NbSn3S8 in #164, P = 2 GPa by HSE06+D3(BJ) => electronic density of states near the Fermi level (within about 0.4 eV) 0.254 states/eV per atom
CsBrF2 in #58, +0.5% (010) biaxial strain by SevenNet-0 (machine-learned potential) (remark: doubtful: it relaxed to a cell whose proportions differ from the given one's by over 8%) => cell volume per atom 29.4 Å^3/atom
In3PtSn8 in #221 by DFT-HSE06 => cell volume per atom 28.5 Å^3/atom
Pb4CdSTe4 in #166, -1.6% (0001) biaxial strain by DFT-r2SCAN => cell volume per atom 31.2 Å^3/atom
PtZrSe3Te in P3m1 by DFT-HSE06 => electronic density of states near the Fermi level (within about 0.2 eV) 0.093 states/eV per atom
Y2InTaO7 in #40 by DFT-PBEsol => total (electronic + ionic) dielectric constant 40.1
rucklidgeite (PbBi2Te4) by r2SCAN+rVV10 => lowest q = 0 optical phonon frequency ν_opt (minus sign if imaginary) 28.51 1/cm
SrPdAu4 in #216 by DFT-HSE06 => electronic density of states near the Fermi level (within about 0.2 eV) 0.167 states/eV per atom